First-principles data

compound & case & theory & remark & result \\
\hline
α-cristobalite SiO2(101) with 4.9 single silanols per nm² & reaction O-H* + BEt3 → O-BEt2* + C2H6 (first ligand exchange), 1.63 nm² cell & r2SCAN+rVV10 & - & calculated gap between the highest occupied and lowest unoccupied levels of the unreacted thin slab (surface states included) 6.71 eV; calculated thin-slab band gap with surface states for the activated complex 5.55 eV; calculated thin-slab E$_g$ including surface states after reaction and desorption of any gaseous byproduct 5.50 eV \\
Ge(111) with a single hydrogen atom chemisorbed on each first-layer germanium atom & etch step (*Ge)GeH(OH)2 + HF(g) + H2O(g) → *GeH + GeHF(OH)2(g) + H2O(g) (HF breaking the last Ge-Ge back bond, with H2O as the proton's relay), simulation cell of 1.25 nm² & HSE06-D3(BJ)//r2SCAN+rVV10 & its k-points omit Γ, so the gap may be too wide & calculated gap between the highest occupied and lowest unoccupied levels of the thin slab before reaction, including surface states 1.82 eV; slab HOMO energy vs. vacuum before the reaction step -4.92 eV; LUMO level of the slab before the etch step (E$_{vac}$ = 0) -3.10 eV; calculated E$_g$ (thin slab with surface states, after the step, any gaseous product desorbed) 1.82 eV; E$_{HOMO}$ of the reacted slab (E$_{vac}$ = 0, any gas product removed) -4.87 eV; E$_{LUMO}$ − E$_{vac}$ of the slab (after the step, any gaseous product desorbed) -3.05 eV \\
Si(100)-(2×1), with one Cl on each dimer atom & etch step Cl(g) → Cl (on the site's own Si), with the surface's Ge-Si parted (the first reaction of Cl• near the Si-Si back bond of (*Ge)(*Si)SiCl2; once the site has reacted with 1 Cl2; Ge in place of one of the site's Si neighbours), 1.18 nm² cell & HSE06-D3(BJ)//r2SCAN+rVV10 & includes the strain of a crowded layer; its k-points omit Γ, so the gap may be too wide & calculated gap between the highest occupied and lowest unoccupied levels of the thin slab before reaction, including surface states 1.93 eV; slab HOMO energy vs. vacuum before the reaction step -6.42 eV; LUMO level of the slab before the etch step (E$_{vac}$ = 0) -4.49 eV; calculated post-reaction thin-slab bandgap (products adsorbed, surface states included) 1.17 eV \\
(0001) face of β-Si$_3$N$_4$ bearing 6.0 NH$_2$ and 6.0 NH per 100 Å² & reaction N-SiH2(NH2)* + NH3 → N-SiH(NH2)2* + H2 (co-reactant's ligand exchange; following N-H* + SiH2(NEt2)2 → N-SiH2(NEt2)* + HNEt2 and then N-SiH2(NEt2)* + NH3 → N-SiH2(NH2)* + HNEt2; the grafted Si is bonded to one NH of the surface), in-plane supercell area of 1.50 nm² & HSE06-D3(BJ)//r2SCAN+rVV10 & - & calculated gap between the highest occupied and lowest unoccupied levels of the unreacted thin slab (surface states included) 4.18 eV; slab HOMO energy vs. vacuum before reaction -4.90 eV; vacuum-aligned lowest empty level of the slab before the surface reaction -0.73 eV; calculated thin-slab E$_g$ including surface states after reaction and desorption of any gaseous byproduct 4.26 eV; post-reaction HOMO level of the slab relative to E$_{vac}$ (any gaseous by-product removed) -5.02 eV; vacuum-referenced LUMO level of the slab after the step and desorption of any gaseous product -0.75 eV \\